First-principles data

With r2SCAN+rVV10, we obtain for the reaction PH3 → PH2* + H* on clean p(2×2)-reconstructed Si0.5Ge0.5(100) surface with asymmetric dimers (1.22 nm² of surface per supercell) (remark: one random arrangement of the alloy) a d_TS(P–Si) of the bond formed in the reaction of 2.26 Å, a d_TS(H–Ge) of the bond formed in the reaction of 1.82 Å, a P–H separation at the saddle point for the bond that breaks of 1.78 Å, a TS imaginary frequency (lower bound) of 881 cm^-1 and a zero-point energy difference between the transition state and the separated reactants of -0.04 eV.

Calculations on the reaction OH* + iPrOH → OiPr* + H2O (iPrOH = isopropanol) on amorphous Al2O3 with 7.2 OH/nm² (1.11 nm² of surface per supercell) with HSE06-D3(BJ)//r2SCAN+rVV10 (remark: not checked against measurements; one patch of a glass that a learned potential made; the slab has a lower form) yield a reaction energy from the separated reactants to the adsorbed products of -0.74 eV, a reaction energy to the fully separated products, referenced to the separated reactants of -0.15 eV and an E_des of the gaseous product of 0.59 eV.

With RPBE//r2SCAN+rVV10, we obtain for the reaction GeH4(g) → GeH3* + H* (dissociative adsorption) at the two atoms of one dimer (bare Si and bare Si) on clean Si(001)-2×1, with one Sn atom in the nearest like top site that isn't bonded to the site (2.36 nm² cell) (remark: not checked against measurements) an adsorption energy of the reactant before it reacts (negative values mean binding) of 0.02 eV and an energy of the product relative to the separated reactants of -1.74 eV.

Calculations on (Y,Ta)-codoped Hf0.5Zr0.5O2 in the non-polar Pbcn phase, with Y on 3.12% and Ta on 3.12% of cation sites (fully relaxed Hf15Zr15YTaO64 supercell, one special quasi-random structure) with PBEsol (remark: not checked against measurements) yield a minimum pseudocubic lattice parameter of 4.950 Å, an intermediate edge length of the pseudocubic cell of 5.202 Å and a longest pseudocubic lattice constant of 5.697 Å.

Calculations on EtCpH adsorbed on Ru(0001) (EtCpH: 1-ethylcyclopentadiene) with r2SCAN+rVV10//rev-vdW-DF2 (remark: the same calculation in rev-vdW-DF2 missed its lab check on binding energies) yield an adsorption Gibbs free energy ΔG_ads(T, p) at T = 200 °C and p = 10 Pa, harmonic approximation of -1.48 eV, an adsorption Gibbs free energy ΔG_ads(T, p) at T = 300 °C and p = 10 Pa, harmonic approximation of -1.18 eV and an adsorption Gibbs free energy ΔG_ads(T, p) at T = 400 °C and p = 10 Pa, harmonic approximation of -0.89 eV.

With r2SCAN+rVV10, we obtain for the reaction Ta(NtBu)(NMe2)3 → TaC10H27N4* (in which the surface's N-Si bond parts; Ta(NtBu)(NMe2)3 = (tert-butylimido)tris(dimethylamido)tantalum) on amorphous Si3N4 with 4.3 NH2 and 4.3 NH per nm² (1.16 nm² cell) (remark: one patch of a glass that a learned potential made; the slab has a lower form) a d_TS(N–Si) of the bond formed in the reaction of 2.50 Å, a N–Si separation at the saddle point for the bond that breaks of 2.16 Å and a TS imaginary frequency (lower bound) of 171 cm^-1.

With LAK, we obtain for an N vacancy in a stack of monoclinic HfO2(001) sandwiched between TiN(111) electrodes (in the electrode, 3.5 Å from interface 1, coordinated by 6 Ti, 6.3×10¹³ cm⁻²) (remark: one site in one model; not checked against measurements) a formation energy with E_F at the electrode Fermi level, relative to N2 molecules of 2.97 eV.

With rev-vdW-DF2, we obtain for an ordered monolayer of the phosphonic acid C10H6F17O3P (R-PO(OH)2 → RPO3* + H2, R = 1H,1H,2H,2H-perfluorodecyl) on pristine (100) face of TiN (Γ = 3.74 molecules nm⁻², 2/cell) a number of tail bonds in the gauche conformation of 0 per cell, an average number of molecule–surface bonds of 3 per molecule and an average O(molecule)–Ti(surface) bond distance of 2.00 Å.

With r2SCAN+rVV10//rev-vdW-DF2, we obtain for the reaction CCCCC* → CCC* + C2* on Si-terminated tetragonal MoSi2(112) (remark: not checked against measurements; the surface itself rearranges) an energy change of the surface reaction, each species adsorbed on its own of 0.67 eV.

With HSE06, we obtain for Al on Hf's site in HfZrO4 (Cmmm) (remark: this charge state isn't settled) a nearest-neighbor Al-O distance (charge state +3) of 1.72 Å, an aluminum displacement from the lattice site in the +3 charge state of 0.57 Å, a nearest-neighbor Al-O distance (charge state +2) of 1.79 Å, an aluminum displacement from the lattice site in the +2 charge state of 0.35 Å, a nearest-neighbor Al-O distance (charge state +1) of 1.82 Å and an aluminum displacement from the lattice site in the +1 charge state of 0.29 Å.

With optB88-vdW//rev-vdW-DF2, we obtain for bond cleavage in CH3CH(CH3)CH3* yielding CH3C(CH3)CH3* and H* on the Mo/N-terminated (001) facet of β-phase Mo2N (remark: the same calculation in rev-vdW-DF2 missed its lab check) an activation energy from the adsorbed reactant of 0.92 eV and an energy of the activated complex relative to the reactant in the gas phase of 0.29 eV.

Calculations on the elementary step W(CH3)Cl4* + * → WCl4* + CH3* on W(110) with harmonic transition-state theory on rev-vdW-DF2 (remark: this method missed its lab check on barriers) yield a log10(k_1/s⁻¹), forward step, T = 200 °C of 8.8, a log10(k_1/s⁻¹), forward step, T = 300 °C of 9.5, a log10(k_1/s⁻¹), forward step, T = 400 °C of 10.0 and a common logarithm of the rate constant of the back reaction in s⁻¹ per site, at 300 °C and unit coverages of 3.8.

Calculations on substitutional defect Bi_W in an unsupported 2H-WS2 sheet one monolayer thick with r2SCAN+rVV10 (remark: such values missed their lab check) yield a (+/0) level relative to the valence band maximum of 0.04 eV, a (+/0) level's depth below the conduction band minimum of 1.94 eV, a position of the +1/0 defect transition level relative to E_vac of -5.92 eV, a (0/−) level relative to the valence band maximum of 0.96 eV, a (0/−) level's depth below the conduction band minimum of 1.01 eV and a position of the 0/-1 defect transition level relative to E_vac of -4.99 eV.

With CCSD(T) with measured sublimation enthalpies and rev-vdW-DF2's formation energy of the solid, we obtain for the reaction TiCl4(g) + 52/9 [Al(CH3)2Cl]2(g) + 13/2 H2(g) → Al3Ti(s) + 13/9 Al(CH3)3(g) + 52/9 Al(CH3)Cl2(g) + 4/3 AlCl3(g) + 13 CH4(g) a reaction enthalpy ΔH at T = 298 K of -0.56 eV.

With B2GP-PLYP-D3(BJ)//ωB97X-D3(BJ), we obtain for gaseous RhI2 (name: rhodium diiodide) (remark: not checked against measurements; a ground state's spin is unsure) an IE_v of 8.88 eV, an adiabatic IP (cation undergoes rearrangement) of 8.60 eV and an adiabatic electron affinity (AEA) of 3.69 eV.

Calculations on *CoCl2 + *SiCl3 → *CoCl + *SiCl4 on the mixed Co/Si-terminated CoSi(100) surface with harmonic transition-state theory on rev-vdW-DF2 (remark: this method missed its lab check on barriers; a lower minimum than the products' lies just after the saddle) yield a common logarithm of the rate constant of the back reaction in s⁻¹ per site, at 300 °C and unit coverages of 13.1.